crystal & symmetry & system & method & result \\
\hline
Al$_{3}$In$_{3}$As$_{2}$Sb$_{4}$ & P3m1 & constrained to the Ga$_{3}$Al$_{3}$As$_{2}$Sb$_{4}$ lattice & DFT (r2SCAN) & average distance from each atom to its closest neighbor 2.551 Å; average of the 4 shortest interatomic distances from the In site 2.635 Å \\
H$_{4}$MnNBr$_{3}$ & P6$_{3}$ & constrained to the H$_{4}$FeNBr$_{3}$ lattice & DFT (r2SCAN) & average distance from each atom to its closest neighbor 1.675 Å; average of the 6 shortest interatomic distances from the Mn site 2.670 Å \\
PdNiSr$_{2}$S$_{4}$ & C2/m & constrained to the Sr$_{2}$NiPdSe$_{4}$ lattice & DFT (r2SCAN) & average distance from each atom to its closest neighbor 2.488 Å; average of the 2 shortest interatomic distances from the S site 2.317 Å \\
Cu$_{4}$BaAs$_{2}$ & R$\bar{3}$m & (0001) in-plane biaxial strain of +1.6%, no out-of-plane cell relaxation & DFT (r2SCAN) & average distance from each atom to its closest neighbor 2.579 Å; d$_{min}$(Cu–first shell) 2.427 Å; longest Cu–X distance (X = first-shell neighbor) 3.123 Å \\
Co2Ag3Ir3 & Amm2 & on the lattice of Co2Ag3Cu3 & DFT (PBEsol) & average distance from each atom to its closest neighbor 2.532 Å; average of the 11 shortest interatomic distances from the Ir site 2.616 Å \\
Si$_{8}$C$_{2}$SnGe$_{5}$ & Fmm2 & +2.25% shear, axes [100] and [010] & DFT (r2SCAN) & average distance from each atom to its closest neighbor 2.264 Å; d$_{min}$(Ge–first shell) 2.341 Å; longest Ge–X distance (X = first-shell neighbor) 2.364 Å \\
Ni$_{5}$Sc & P6/mmm & +4.5% shear, axes [1$\bar{1}$00] and [11$\bar{2}$0] & DFT (PBEsol) & average distance from each atom to its closest neighbor 2.381 Å; d$_{min}$(Ni–first shell) 2.293 Å; longest Ni–X distance (X = first-shell neighbor) 2.387 Å \\
Ba2SrTi3O9 & Amm2 & -4.5% biaxial strain in the (010) plane, other dimensions held & DFT (PBEsol) & average distance from each atom to its closest neighbor 2.062 Å; d$_{min}$(Ba–first shell) 2.686 Å; longest Ba–X distance (X = first-shell neighbor) 2.856 Å \\